With r2SCAN+rVV10, we obtain for wurtzite GaN with hafnium substituted on 12.5% of cation sites and a compensating cation-vacancy concentration of 4.17% of cation sites (stress-free, one quasi-random Ga40Hf6N48 cell, single domain) an e33^clamped-ion of -0.80 C/m², an ion-relaxation contribution to e33 of 2.23 C/m² and a clamped-ion elastic constant C33 of 421 GPa.

With HSE06 (partly with r2SCAN force constants) + T-matrix and Boltzmann transport, we obtain for Ca at the Zn position (Ca_Zn) in ZnInGaO4 (space group R3m) (ordered model, neutral, averaged over directions) (remark: the same calculation in r2SCAN missed its lab check; the real, disordered material conducts heat much less well) a critical defect concentration for a 10% drop in κL at 300 K of 1.1e+20 cm⁻³.